Simulation summary

1. WSe6ICl6 in P-1, triclinic, S-for-Se substitution (site 3 of 3), 1 in 12: DFT-LDA (remark: doubtful: it includes the strain energy of another functional's geometry) substitutional energy -0.22 eV
2. BaPt4Si4, (100) thin film, about 13 Å thick (on the ordered crystal's own axes), with Cu for the outermost Pt: DFT-LDA D(E) averaged from about 0.2 eV below to about 0.2 eV above EF 0.277 states/eV per atom